1. RhPtGe in Pnma, (100) surface: r2SCAN work function 4.99 eV